Simulation summary

ωB97X-D3(BJ) run on gaseous AsH2(NiPr2), name: (diisopropylamino)arsine finished: Hirshfeld charge q(As) = 0.16 e, minimum Hirshfeld atomic charge among terminal H atoms on the central As = -0.04 e, highest Hirshfeld (stockholder) charge on a single-atom hydrogen ligand of the arsenic center = -0.03 e, Hirshfeld charge of the NiPr₂ ligand = -0.09 e